First-principles data

O vacancy near the interface of SiO2 on Si3N4, interface 2, depth 2.6 Å into a-SiO2, 2 silicon neighbors
functional: HSE06
remark: one site in one model; a metastable level; this method missed its lab check
ε(+1/0) − E_VBM, a-Si3N4: 0.12 eV
E_CBM(a-Si3N4) − ε(+1/0): 4.32 eV
ε(+1/0) − E_VBM, a-SiO2: 2.47 eV
E_CBM(a-SiO2) − ε(+1/0): 5.00 eV